DFT results

We ran DFT-r2SCAN on a complex of a C atom occupying an O lattice site and a Ba atom occupying a Hf lattice site in m-hafnium oxide (charge +2, at a 3-fold site of O, C1 symmetry, atom: the defect's C, with 2 O and 2 Hf as neighbours) (remark: the structure may be metastable in r2SCAN) and found that its on-site force constant (stiffest axis, with all other atoms held) is 52.6 eV/Å², its on-site force constant (middle axis, with all other atoms held) is 43.5 eV/Å² and its on-site force constant (softest axis, with all other atoms held) is 13.0 eV/Å². We ran DFT-r2SCAN on a complex of an O atom occupying a N lattice site and a C atom occupying a Si lattice site in beta-silicon nitride (charge -2, C1 symmetry, atom: the defect's C, with 2 N and 1 Si as neighbours) and found that its on-site force constant (stiffest axis, with all other atoms held) is 37.0 eV/Å², its on-site force constant (middle axis, with all other atoms held) is 30.7 eV/Å² and its on-site force constant (softest axis, with all other atoms held) is 8.67 eV/Å². When a complex of a N atom occupying a C lattice site and a F atom occupying a C lattice site in 4H-silicon carbide (space group P63mc) (4H polytype, charge 0, C1 symmetry, atom: the defect's N, with 3 Si as neighbours) is calculated with DFT-r2SCAN, the on-site force constant (stiffest axis, with all other atoms held) is 34.0 eV/Å², the on-site force constant (middle axis, with all other atoms held) is 26.4 eV/Å² and the on-site force constant (softest axis, with all other atoms held) is 13.2 eV/Å². We ran DFT-r2SCAN on Si on Al's site in alpha-Al2O3 (space group R-3c) (charge +1, C3 symmetry, atom: the defect's Si, with 6 O as neighbours) and found that its on-site force constant (stiffest axis, with all other atoms held) is 28.7 eV/Å², its on-site force constant (middle axis, with all other atoms held) is 28.6 eV/Å² and its on-site force constant (softest axis, with all other atoms held) is 26.3 eV/Å². We ran DFT-r2SCAN on a complex of a N atom occupying an O lattice site and a Ga atom occupying a Si lattice site in alpha-quartz silica (space group P3221) (charge 0, C1 symmetry, atom: the defect's N, with 1 Si and 1 Ga as neighbours) and found that its on-site force constant (stiffest axis, with all other atoms held) is 29.2 eV/Å², its on-site force constant (middle axis, with all other atoms held) is 5.46 eV/Å² and its on-site force constant (softest axis, with all other atoms held) is 3.63 eV/Å².